DFT results

compound & symmetry & functional & remark & m_e* [m_e] \\
\hline
Mg₂PbS₄Sn & #10 & WC & doubtful & 0.30 \\
Ag2ZnSiS4 & I-4 & PBEsol & - & 0.19 \\
AgF₆Sb & #148 & r2SCAN & doubtful: it relaxed to a cell whose proportions differ from the given one's by over 8% & 0.63 \\
Cl₅K₂STa & #107 & r2SCAN & doubtful & 1.50 \\
Sr2CaTe3 & P-3m1 & HLE17 & - & 0.45 \\
BaSeSrTe & #160 & v2-sregTM & - & 0.40 \\
Ba₂HfO₄ & #55 & r2SCAN-L & - & 0.59 \\
Cd₅SSe₄ & #160 & mBJ & - & 0.18 \\
O₈P₂SrZr & #147 & PBEsol & - & 0.76 \\
HgMg4S5 & I-4m2 & AM05 & - & 0.27 \\
Ba₂Ca₂OP₂ & #139 & PBEsol & - & 0.16 \\
Li₂MgSe₂SnTe₂ & #5 & r2SCAN+rVV10 & doubtful & 0.26 \\
CsRbH2I4 & I422 & r2SCAN & - & 0.70 \\
AlB₂N₂P & #119 & HLE16 & - & 0.48 \\
Gd2Si2O7 & C2/m & HSE06 & - & 0.53 \\
MgMoO₄ & #15 & HISS & doubtful & 4.61 \\
Ag₂Ga₂Mg₂S₃Se₃ & #1 & PBEsol & - & 0.13 \\
AcBLi₂S₂Se₂ & #42 & r2SCAN & - & 0.43 \\
CuK₅O₂Te & #123 & r2SCAN & doubtful & 0.72 \\
CsNaO₂Zn & #15 & r2SCAN+D3(BJ) & - & 0.34 \\
Cs₄MoO₄S₄W & #5 & PBEsol & - & 2.07 \\
Sr3TaVO8 & R3m & HISS & - & 4.13 \\
PRbZn & #194 & SCAN & doubtful & 0.18 \\
Ba2GaTaO6 & Fm-3m & PBEsol & doubtful & 1.14 \\
CaO₃Zr & #63 & PBEsol & - & 0.77 \\
BeNNa & #64 & r2SCAN & - & 0.36 \\
I₆InPbSc & #149 & PBEsol & - & 2.28 \\
Cd₂HgMgS₂Se₂ & #6 & mBEEF & - & 0.16 \\
Li₂Lu₂STe₃ & #5 & HSE06 & - & 0.70 \\
FrNbS₄Tl₂ & #121 & rev-vdW-DF2 & doubtful & 1.28 \\
GeMgN₂ & #166 & PBEsol & - & 0.39 \\
HfO₈Si₂Sn & #12 & v2-sregTM & - & 0.42 \\